{"compound": "wurtzite-derived zinc silicon nitride", "system": "C-for-N substitution (C_{N})", "method": "the study of a defect (r2SCAN+rVV10, along one configuration coordinate)", "room-temperature width of the acceptor's emission band [eV]": 0.54, "defect's Huang-Rhys factor": 7.9}
{"compound": "lithium barium fluoride", "space_group": "Pm-3m", "method": "DD-r2SCANH with spin-orbit coupling", "excess of the least direct gap over the band gap by DD-r2SCANH [eV]": 0.00}
{"compound": "Co8AlTi3TcSi16O51", "space_group": "P1", "method": "r2SCAN+U+rVV10", "formation energy [eV per atom]": -2.59}
{"compound": "CuZn2ScO4(11-20) slab", "space_group": "P-3m1", "method": "DFT-r2SCAN", "surface energy [J/m²]": 1.20}
{"compound": "MnRu3(10-10) slab", "space_group": "P63/mmc", "method": "DFT-r2SCAN", "work function [eV]": 4.61}
{"compound": "Ca2Cd15Al2Si6O32", "space_group": "P-1", "system": "neutral Cd-site vacancy (V_{Cd}), Cd-rich limit", "method": "DFT-r2SCAN", "formation energy [eV]": 3.05}
{"compound": "MoRe2B", "space_group": "Cmcm", "method": "DFT-PBEsol", "resistivity at 300 K [μΩ cm]": 32.2}
{"compound": "magnesium chromite", "space_group": "Fd-3m", "method": "r2SCAN+U", "net magnetic moment [μB per atom]": 0.00}
{"compound": "Ti4MoSe4", "space_group": "I4/m", "method": "DFT-HSE06", "theoretical band gap [eV]": 0.00}
{"compound": "Zr8Ge8Sb2AsTe5", "space_group": "Pmm2", "method": "DFT-r2SCAN", "formation energy [eV per atom]": -0.81}
{"compound": "ZnAl2P2S", "space_group": "Pca21", "system": "carriers: holes", "method": "DFT-HSE06", "hole mass in HSE06, in the lightest direction [mₑ]": 0.49, "hole mass in HSE06, in the heaviest direction [mₑ]": 3.90, "density-of-states mass of the holes in HSE06 [mₑ]": 1.06, "assured density-of-states mass of the holes in HSE06 [mₑ]": 1.06, "complexity factor of the holes in HSE06": 1.3, "assured complexity factor of the holes in HSE06": 1.3}
{"compound": "Cs2Zr10Se15", "space_group": "P321", "method": "DFT-r2SCAN", "formation energy [eV per atom]": -1.53}
{"compound": "Hf2MnIr", "space_group": "P4/mmm", "system": "(111) surface, no spin", "method": "DFT-r2SCAN", "work function [eV]": 4.34}
{"compound": "K2Ba2Te3", "space_group": "I213", "method": "r2SCAN+rVV10", "shear modulus [GPa]": 15, "Young's modulus [GPa]": 37}
{"compound": "K2Ag", "space_group": "P63/mmc", "method": "r2SCAN+rVV10", "net magnetic moment [μB per atom]": 0.00}
{"compound": "H6SiC2P2O6", "space_group": "R-3", "method": "DFT-HSE06", "theoretical band gap [eV]": 6.78}
{"compound": "Zr32BC24N7", "space_group": "Pmmm", "method": "DFT-r2SCAN", "shear modulus [GPa]": 180, "Young's modulus [GPa]": 430}
{"compound": "Sc5Pd4Pt5ZnSn4(10-17) slab", "space_group": "P3m1", "method": "DFT-r2SCAN", "surface energy [J/m²]": 1.31}
{"compound": "Ni3InSn4Sb", "space_group": "P-3m1", "method": "DFT-r2SCAN", "net magnetic moment [μB per atom]": 0.00}
{"compound": "Sc2CSe(10-10) slab", "space_group": "P63/mmc", "method": "DFT-r2SCAN", "surface energy [J/m²]": 1.06}
{"compound": "Cd23PtSe24(010) slab", "space_group": "P-1", "method": "DFT-r2SCAN", "remark": "perhaps lowered by a distortion", "surface energy [J/m²]": 0.42}
{"compound": "Cs2PtGe2", "space_group": "Cmcm", "method": "r2SCAN+rVV10", "volume [Å³ per atom]": 36.9}
{"compound": "LuTiO3 perovskite", "method": "DFT-r2SCAN", "net magnetic moment [μB per atom]": 0.20}
{"compound": "Sr2SnSe3(0001) slab", "space_group": "P-3m1", "method": "DFT-r2SCAN", "ionization potential [eV]": 5.28}